Computed values

Q: What does rev-vdW-DF2 give for chlorine transfer to the surface (WCl5* → WCl4* + Cl*) on tetragonal WSi2(112) with Si termination and an initial Cl adatom density of 6.4 nm⁻² (1.24 nm² cell) (remark: the layer has a lower arrangement that the search missed; the saddle has no imaginary mode on a rigid slab; the surface itself rearranges; the layer rearranges into a lower form than its reference; may include a further rebuilding of the surface)?
A: The TS W···Cl distance (bond cleavage) is 3.26 angstrom, the net Bader charge on the adsorbate in the activated complex is -1.08 e and the ΔZPE‡ (forward) is 0.01 eV.